First-principles data

* Mn1 O6 Pb2 Ti1 (space group P4/mmm): PBE+U near-Fermi-level density of states (DOS, window half-width ≈ 0.2 eV) 0.225 states/eV per atom, degree of spin polarisation around EF 55.20 %, maximum local spin moment 3.340 μB
* Mn1 Ni1 P2 S6, two-dimensional structure, -1% uniaxial strain along a shortest lattice vector: PBE maximum local spin moment 4.288 μB, E_strain 0.689 meV per atom, 2D uniaxial stress σ (positive in tension) -0.679 N/m